## coherent, periodic (111) multilayer of perovskite-phase SrTiO3 and CaHfO3, 1 and 1 cation planes in turn, stress-free, space group Pc, pseudocubic axes a ≤ b ≤ c
r2SCAN+rVV10 results
remark: not checked against measurements; the cell is polar, so this may be a frozen ferroelectric's response; omits the quantum motion that keeps real SrTiO3 non-polar
P_ionic from formal oxidation states: 2.5 μC/cm2

## 4-formula-unit SrTiO3 perovskite supercell with 1 Mg substituted for Sr, stress-free, space group Pm, pseudocubic axes a ≤ b ≤ c
r2SCAN+rVV10 results
remark: not checked against measurements; the cell is polar, so this may be a frozen ferroelectric's response; omits the quantum motion that keeps real SrTiO3 non-polar; includes local shifts around the defects
P_ionic from formal oxidation states: 44.1 μC/cm2

## 16-formula-unit anatase TiO2 cell containing 2 Dy_Ti and 1 oxygen vacancy (V_O), most favorable arrangement found, P1 symmetry, no external stress, a ≤ b in the ideal anatase frame
r2SCAN+rVV10 results
remark: not checked against measurements; the anatase cell is probably only metastable; functionals disagree on whether it's polar; the cell is polar, so this may be a frozen ferroelectric's response; includes local shifts around the defects
P_ionic from formal oxidation states: 3.1 μC/cm2

## perovskite-phase SrTiO3 with La occupying 4 of the Sr sites and Ga occupying 4 of the Ti sites in 8 formula units, single SQS, zero stress, space group P1, pseudocubic axes with a ≤ b ≤ c
r2SCAN+rVV10 results
remark: not checked against measurements; the cell is polar, so this may be a frozen ferroelectric's response; omits the quantum motion that keeps real SrTiO3 non-polar; includes local shifts around the defects
P_ionic from formal oxidation states: 1.8 μC/cm2

## 8-formula-unit SrTiO3 perovskite supercell with 2 Hf substituted for Ti, single quasirandom supercell relaxed to zero stress, Cc, pseudocubic axes ordered a ≤ b ≤ c
PBEsol results
remark: not checked against measurements; functionals give different space groups; the cell is polar, so this may be a frozen ferroelectric's response; omits the quantum motion that keeps real SrTiO3 non-polar; includes local shifts around the defects
P_ionic from formal oxidation states: 15.6 μC/cm2

## rutile-type TiO2, (100) film strained 50% of the way to the lattice of MoO2, space group Pnnm, the ideal rutile cell's axes
r2SCAN+rVV10 results
remark: not checked against measurements; undoped rutile TiO2 comes out much too soft
P_ionic from formal oxidation states: 0.0 μC/cm2

## SrTiO3 in its perovskite form, (001)-oriented film fully strained on SrRuO3, P1 symmetry, pseudocubic axes a ≤ b
LDA results
remark: not checked against measurements; functionals disagree on how polar it is; the cell is polar, so this may be a frozen ferroelectric's response; its symmetry isn't settled; omits the quantum motion that keeps real SrTiO3 non-polar
P_ionic from formal oxidation states: 6.0 μC/cm2

## 8-formula-unit SrTiO3 perovskite supercell with 1 Cd substituted for Sr, stress-free, space group C2, pseudocubic axes a ≤ b ≤ c
r2SCAN+rVV10 results
remark: not checked against measurements; functionals disagree on whether it's polar; the cell is polar, so this may be a frozen ferroelectric's response; omits the quantum motion that keeps real SrTiO3 non-polar; includes local shifts around the defects
P_ionic from formal oxidation states: 9.6 μC/cm2

## rutile TiO2 with 2 Al for Ti and 1 O vacancy in 8 formula units, lowest arrangement found, (101) film at +2% biaxial strain, space group P1, the ideal rutile cell's axes
r2SCAN+rVV10 results
remark: not checked against measurements; the cell is polar, so this may be a frozen ferroelectric's response; undoped rutile TiO2 comes out much too soft; includes local shifts around the defects
P_ionic from formal oxidation states: 15.3 μC/cm2

## perovskite-phase SrTiO3 with Y occupying 3 of the Sr sites and Al occupying 3 of the Ti sites in 8 formula units, single SQS, zero stress, space group P1, pseudocubic axes with a ≤ b ≤ c
r2SCAN+rVV10 results
remark: not checked against measurements; the cell is polar, so this may be a frozen ferroelectric's response; omits the quantum motion that keeps real SrTiO3 non-polar; includes local shifts around the defects
P_ionic from formal oxidation states: 9.2 μC/cm2

## 8-formula-unit anatase TiO2 cell containing 1 Nd_Ti and 1 F_O, stress-free Cm phase, most stable arrangement tested, ideal anatase frame with a ≤ b
r2SCAN+rVV10 results
remark: not checked against measurements; the cell is polar, so this may be a frozen ferroelectric's response; its symmetry isn't settled; includes local shifts around the defects
P_ionic from formal oxidation states: 6.3 μC/cm2

## SrTiO3 (perovskite, 8 f.u.) with 1 In-for-Ti and 1 Ta-for-Ti substitutions, lowest-energy configuration found, zero stress, space group Cm, pseudocubic axes with a ≤ b ≤ c
LDA results
remark: not checked against measurements; functionals give different space groups; the cell is polar, so this may be a frozen ferroelectric's response; omits the quantum motion that keeps real SrTiO3 non-polar; includes local shifts around the defects
P_ionic from formal oxidation states: 9.2 μC/cm2